Crystal & Symmetry & System & Functional & Remark & Density of states N(E) averaged over approximately E_F ± 0.2 eV [states/eV per atom] \\
\hline
hexagonal In₃NiAl₃Ge₂ & P6̄2m & - & r2SCAN & - & 0.325 \\
tetragonal V₅Pd & P4/mmm & - & r2SCAN & - & 1.013 \\
tetragonal MoPd₈ & I4/mmm & biaxially strained by -1.5% in the (001) plane & PBEsol & doubtful: the average over energy may be far from the value at the Fermi level itself, and can even change the other way & 0.872 \\
monoclinic Zr₄CoNiGe₂Si₂ & Cm & - & BEEF-vdW & - & 0.582 \\